DFT results

Task: estimate the r2SCAN result for In6GaP6Sb (space group R3m).
Answer: lattice parameter a 4.191 angstrom, unit cell dimension c 72.31 angstrom, density ρ 4.829 g/cm³ and average nearest-neighbor distance ⟨dNN⟩ 2.553 angstrom

Q: What does PBEsol give for Sr4Sb2O (space group I4mm) (remark: doubtful)?
A: The static dielectric constant is 26.1.